Simulation summary

amorphous In-Zn oxide (In:Zn = 2:1), O atom (bonded to 4 In; to 3 In without the defect; 2.58 Å from the defect) at an O vacancy holding two H (charge 0; as two H on metals; the missing O was bonded to 3 In and 1 Zn; nearest metals In at 2.0 Å, In at 2.1 Å, In at 2.4 Å, Zn at 2.7 Å and In at 3.3 Å) by LAK on r²SCAN geometries (remark: such values missed their lab check; a learned potential made the glass) -> ¹⁷O quadrupolar coupling constant C_Q 2.37 MHz
the reaction SiH(CH3)3* → SiH(CH3)2* + CH3* on Ru(0001) precovered with 11.8 F per nm², 1.02 nm² cell by rev-vdW-DF2 (remark: this method missed its lab check on clean surfaces' barriers; only an estimate, as no saddle converged) -> energy barrier for the surface reaction from the adsorbed initial state 1.84 eV, transition-state energy relative to the gas-phase reactant 0.94 eV
bilayer of GaSe-type GaInS2 (S-Ga-In-S from the bottom) on SnS2 midway between AbC AbbA and AbC BccB stacking, registry given bottom first, anions in caps, strained to a shared lattice constant a by rev-vdW-DF2 (remark: not checked against measurements) -> energy relative to AbC AbbA stacking 19.32 meV per unit cell, interlayer distance between facing atomic planes 3.135 angstrom, Δφ (electrostatic potential in vacuum, above minus below) -296.3 mV
α-Al2O3 in R-3c, interstitial N, net spin 2 μB at charge +1 and 1 μB at charge 0 by DD-r²SCAN (remark: the same atoms are lower as another defect) -> mass-weighted structural difference ΔQ = (Σ mi ΔR_i²)^½ between charge states +1 and 0 4.96 amu^½ Å, largest single-atom relaxation between charge states +1 and 0 0.79 angstrom
hafnon (hafnium silicate), B_Si-Y_Hf pair, charge 0, atom: B with 4 O at 1.38 to 1.54 Å, part of the defect by r²SCAN -> ground-state q_Bader(B) 2.38 e
O-site vacancy in 1:5 In:Zn amorphous oxide (cation atomic ratio), site-averaged value by DD-PBE0 + transition-state theory with r²SCAN prefactors (remark: a learned potential made the glass; not checked against measurements; only 8 of 24 sites gave a value; in r2SCAN it would probably ionise first at most sites; a larger cell would probably lower r2SCAN's barrier at most sites) -> lg(k/s⁻¹) of lowest-barrier vacancy hopping at 100 °C in charge state 0 -5.5, lg(k/s⁻¹) of lowest-barrier vacancy hopping at 250 °C in charge state 0 0.0, lg(k/s⁻¹) of lowest-barrier vacancy hopping at 400 °C in charge state 0 3.0
outward migration of nitrogen at the Al/Ni-terminated (110) surface of NiAl, subsurface (up to 2.15 Å deep) → surface, most stable site of each, for the weakest-bound N at 5.7 atoms/nm² (4/cell), others still adsorbed by BEEF-vdW on rescaled rev-vdW-DF2 geometries (remark: not checked against measurements) -> overall activation energy (no ZPE) 0.95 eV
(001) facet of monoclinic ZrO2 hydroxylated to 7.5 bridging OH sites per nm², band of the symmetric Mo-O stretch of O bonded to Mo and two Zr (mixed with the skeletal bend at Zr bonded to seven O; skeletal bend at Zr bonded to six O; one mode per cell) at the reacting site after the step O-H* + MoO2Cl2 → O-MoO2Cl* + HCl, computational cell 1.1 nm² in area by r²SCAN+rVV10 (remark: the product may have lower forms) -> mean internuclear distance r of the bonds taking part in the stretch 1.986 angstrom, longitudinal interatomic force constant (Cartesian IFC) of the bond 7.9 eV/Å²